Computed values

Q: What does DFT (r2SCAN) give for TiV5C6 (C2/m)?
A: The wavelength of the dip in reflectivity is 680 nm and the reflectance at the local minimum of the reflection spectrum is 45 %.

Q: What does DFT (r2SCAN) give for LaMgCuGa (F-43m)?
A: The wavelength of the dip in reflectivity is 460 nm and the reflectance at the local minimum of the reflection spectrum is 50 %.

Q: What does r2SCAN+rVV10 give for V2CSe2 (R-3m)?
A: The wavelength of the dip in reflectivity is 400 nm and the reflectance at the local minimum of the reflection spectrum is 43 %.

Task: estimate the DFT (r2SCAN) result for lacunar spinel GaTa4Se8.
Answer: wavelength of the dip in reflectivity 480 nm and reflectance at the local minimum of the reflection spectrum 29 %